Simulation summary

Formula	Space group	System	Functional	Remark	Result
monoclinic benzene (C6H6)	-	P = 3 GPa	r2SCAN+D3(BJ)	-	electron effective mass 1.06 m_e
Ac2SeTeF2	P-3m1	-	DFT (PBEsol)	-	wavenumber of the lowest-lying optical phonon at the Brillouin zone centre (negative if imaginary) 62.41 cm-1; mean high-frequency relative permittivity 6.365; directionally averaged long-wavelength refractive index 2.523
Li2HgSiS3Se	Cm	-	DFT (PBEsol)	doubtful	hole eff. mass (directional harmonic avg.) 1.392 m_e
ordered Hg0.4Mg0.6S0.8Se0.2	R3m	-	SevenNet-0 (machine-learned potential)	-	cell volume per atom 25.4 Å³/atom
barium cobalt platinum nitride Ba2CoPtN	P4/mmm	-	HSEsol	not the ground state; doubtful	second-order elastic constant C33 270.8 GPa; second-order elastic constant C44 14.20 GPa; polycrystalline Poisson's ratio ν (Hill average) 0.326; polycrystalline longitudinal elastic wave velocity v_l 3.802 km s⁻¹; speed of sound (shear waves, polycrystal) 1.930 km s⁻¹; Debye temperature from elastic wave velocities 230.8 K
potassium scandium lead oxide KScPb2O6	P4/mmm	P = 6 GPa	rSCAN	-	calculated E_gap 0.00 eV
Sn3Bi intermetallic	I-42d	-	AM05	-	cell volume per atom 28.9 Å³/atom
LaCoSiP	P4/nmm	on the lattice of LaIrSiP	PBEsol+DMFT	-	maximum dynamically screened moment of a d shell in the paramagnetic state 0.290 μ_B; max. d-shell μ_inst 1.391 μ_B; quasiparticle mass enhancement 1.395
PtCo3Ni	R3m	+1.5% uniaxial strain along [010], other dimensions held	DFT (PBEsol)	-	magnetic moment 1.23 Bohr magnetons per atom
Ti4W5	I4/mmm	+2.4% uniaxial strain along [100]	HSE06 hybrid DFT	-	calculated E_gap 0.00 eV
LaMnAl intermetallic	Imma	-	DFT (PBEsol)	-	formation energy per atom -0.11 eV atom⁻¹
zirconium niobium gallium carbide ZrNbGaC	P-3m1	P3m1-ordered, unlike-pair fraction 0%	DFT (PBEsol)	-	electronic density of states near the Fermi level (within about 0.4 eV) 0.359 states/eV per atom; E_rel (reference: P-6m2 ordering, 33% unlike pairs) 17.55 meV/atom
yttrium ruthenium gallium carbide YRu2GaC	Cmcm	-	vdW-DF2	-	electronic density of states near the Fermi level (within about 0.2 eV) 0.836 states/eV per atom
In6NPAs4	Pm	-	GFN1-xTB (tight binding)	-	cell volume per atom 25.3 Å³/atom
ordered Zr0.5Ti0.5NiGe2	P4mm	-	PBEsol+DMFT	-	maximum dynamically screened moment of a d shell in the paramagnetic state 0.146 μ_B; max. d-shell μ_inst 1.625 μ_B; quasiparticle mass enhancement 1.230
hafnium vanadium nitride HfV2N2	Immm	-	r2SCAN meta-GGA	-	electronic density of states near the Fermi level (within about 0.2 eV) 0.598 states/eV per atom; isotropic shear modulus μ (Hill approximation) 129.3 GPa; E_Hill 329.2 GPa; polycrystalline Poisson's ratio ν (Hill average) 0.273; polycrystalline longitudinal elastic wave velocity v_l 6.819 km s⁻¹; speed of sound (shear waves, polycrystal) 3.812 km s⁻¹